Simulation summary

r2SCAN+U predicts that WTiCrO6 (P42nm) has an opposite-spin valence band edge below the VBM of 1.28 eV and a width of the fully spin-polarized energy window above the CBM of 0.48 eV.
r2SCAN+rVV10 gives Na3TlCl4 (Pmmm) a m_e* along a of 0.51 mₑ, an electron effective mass along c of 0.58 mₑ and an electron effective mass m_e* along the b direction of 0.95 mₑ.
r2SCAN gives In5RhHf (P4/mmm) an average Bader volume of Hf of 17.8 Å³, an average Bader volume of Rh of 20.7 Å³ and an average Bader volume of In of 22.5 Å³.
r2SCAN predicts that Ir2CaSb2 (P4/nmm) has a resistivity–mean free path product along the worst axis of 57.3 ×10⁻¹⁶ Ω m².